First-principles data

According to r2SCAN+rVV10, the (10-12) surface of α-Zr in P63/mmc has a workfunction of 3.52 eV. In the lab, Zr (P63/mmc) shows a work function of 4 eV.
According to PBEsol, the Ba₂IrO₄ (001) surface in I4/mmm, #139 has a workfunction of 1.97 eV.
At the r2SCAN level, the CaPd₂Al₃ (202̄1) surface in P6/mmm, #191 shows a workfunction of 3.85 eV.
According to PBEsol, the Nb₃Cu₂ (105) surface in I4/mmm, #139 has a workfunction of 4.47 eV.
According to PBEsol, the Hf₂Al (211) surface in I4/mcm, #140 has a workfunction of 4.18 eV.
According to r2SCAN, the Zr₂TiN (101̄2) surface in P6₃/mmc, #194 has a workfunction of 3.55 eV.
According to r2SCAN+U+rVV10, the Fe₁₀OF₁₉ (010) surface in Amm2, #38 has a workfunction of 5.10 eV.
According to r2SCAN, the (321) surface of Ti6AuSn in Pm-3 has a workfunction of 3.71 eV.
According to r2SCAN, the Pt₂Cu (001) surface in Pnma, #62 has a workfunction of 5.36 eV.
At the r2SCAN level, the CdTi₄N₃ (101̄2) surface in P6₃/mmc, #194 shows a workfunction of 3.34 eV.
According to r2SCAN, the Hf₃NiC (011) surface in Cmcm, #63 (spin-restricted) has a workfunction of 3.85 eV.
At the PBEsol level, the ScZr₅N₄ (401) surface in C2/m, #12 shows a workfunction of 3.48 eV.
According to r2SCAN, the beta-Nb₂N (101̄0) surface has a workfunction of 3.25 eV.
At the r2SCAN level, the Zr₂V₂C₃ (201) surface in C2/m, #12 shows a workfunction of 3.71 eV.
According to r2SCAN, the L10 MnIr (201) surface in P4/mmm, #123 has a workfunction of 4.54 eV.
At the r2SCAN level, the SnIrS (001) surface in P2₁/c, #14 shows a workfunction of 4.75 eV.
At the r2SCAN+rVV10 level, the Sb₂AsSe (0001) surface in R3̄m, #166 shows a workfunction of 4.68 eV.
At the r2SCAN+rVV10 level, the (100) surface of Y5Ag2Bi in I4/mcm shows a workfunction of 3.22 eV.
According to PBEsol, the SrCu₄As₂ (101̄1) surface in R3̄m, #166 has a workfunction of 3.92 eV.
According to r2SCAN, the Zr₂Ir₆B (111) surface in Fm3̄m, #225 has a workfunction of 5.22 eV.
According to r2SCAN, the V₂WMo (210) surface in F4̄3m, #216 has a workfunction of 4.13 eV.
According to r2SCAN, the CeCo₄B (112̄0) surface in P6/mmm, #191 has a workfunction of 3.85 eV.
At the r2SCAN level, the MnBe₂Si (112) surface in I4̄m2, #119 shows a workfunction of 4.52 eV.
At the r2SCAN level, the FeB-type YCu (211) surface shows a workfunction of 3.32 eV.
According to r2SCAN, the (001) surface of ScNbP in Pnma has a workfunction of 3.53 eV.
At the r2SCAN level, the Ti₂NbC₂ (131) surface in C2/c, #15 shows a workfunction of 3.89 eV.
At the r2SCAN level, the KCdGe (100) surface in P2₁/c, #14 shows a workfunction of 2.34 eV.
According to r2SCAN, the Ca₃Au₃In (114) surface in Cmcm, #63 has a workfunction of 3.30 eV.
At the r2SCAN level, the Ni₅O₈ (0001) surface in R3̄m, #166 shows a workfunction of 4.90 eV.
According to r2SCAN, the (001) surface of Ta11Pt4 in P42/mnm has a workfunction of 4.15 eV.
At the RPBE level, the (10-2) surface of CoNi3Si4 in P21/m (no spin) shows a workfunction of 4.91 eV.
According to r2SCAN, the La₂Zn₃Ga₅ (112) surface in P4̄m2, #115 has a workfunction of 3.99 eV.